| crystal | method | remark | E_m of the Fe–vacancy complex on Cu sites, ∥ [1-10] [eV] | E_m of the Fe–vacancy complex on Cu sites, ∥ [11-4] [eV] | Fe interstitial/interstitialcy migration energy, [1-10] direction [eV] | Fe interstitial/interstitialcy migration energy, [11-4] direction [eV] |
|---|---|---|---|---|---|---|
| diffusion of iron atoms along the Σ9 coincidence-site-lattice symmetric tilt boundary (221)[1-10] in fcc copper | RPBE | the same calculation in r2SCAN missed its lab check | 0.38 | 0.39 | 0.31 | 0.50 |